Simulation summary

- Cs2SbAs2 (space group Fmmm): r2SCAN+rVV10 Vzz(Sb) -31.5 ×10²¹ V/m², asymmetry parameter η of the Sb EFG tensor 0.51, absolute value of the nuclear quadrupole coupling constant of antimony 414 MHz, highest Sb NQR frequency 119 MHz, Vzz(As) -18.7 ×10²¹ V/m², asymmetry parameter η of the As EFG tensor 0.59